compound & symmetry & system & functional & remark & result \\
\hline
(110) tetragonal ordered PdIn$_{0.5}$Al$_{0.5}$ surface & P4/mmm & 8.6 Å thick film & r2SCAN & - & work function 4.7 eV \\
tetragonal Fe$_{8}$Al & I4/mmm & platinum atom occupying an iron lattice site (next to 1 Al and 13 Fe), substituted fraction x = 1/24 & r2SCAN & - & N(E) within ~0.4 eV of E$_{F}$ 0.668 states/eV per atom; spin polarization near the Fermi level -48.07 %; total spin magnetic moment of the cell 59.55 μB; largest local spin magnetic moment μ$_{spin}$ 2.790 μB \\
Hf2CoCu3Al2 & P3m1 & - & PBEsol & - & N(E) within ~0.4 eV of E$_{F}$ 0.519 states/eV per atom \\
(110) cubic Y$_{2}$CuGa surface & Fm$\bar{3}$m & 7.4 Å thick film & mBEEF & doubtful: it includes the strain energy of another functional's geometry & surface energy γ 1.1 J/m2 \\
rhombohedral ordered Ba$_{0.5}$Ca$_{0.5}$ & R$\bar{3}$m & neutral interstitial nitrogen atom, 32-atom cell, Ca-rich growth conditions & PET-OMat-S (machine-learned potential) & - & defect formation enthalpy ΔH$_{f}$ -1.7 eV \\
Cs2AsBr5 & I4mm & neutral Br vacancy (site 2 of 2), 32-atom cell & HSEsol & - & calculated widest band gap in the vicinity of the Fermi level 2.194 eV; calculated energy gap between occupied and unoccupied states 2.194 eV; total spin magnetic moment of the cell 1 μB; largest local spin magnetic moment μ$_{spin}$ 0.418 μB \\
orthorhombic V$_{12}$Al$_{3}$Ge & Pmmm & gallium atom occupying an aluminum lattice site (site 2 of 2), substituted fraction x = 1/6 & r2SCAN & - & substitution energy -0.2 eV \\
orthorhombic Sr$_{2}$Au$_{3}$Bi & Fmmm & neutral gold vacancy defect (site 2 of 2), supercell of 36 atoms & r2SCAN & - & avg. 1NN radial relaxation around the defect (+ outward, − inward) -0.055 Å; maximum host-atom displacement 0.101 Å \\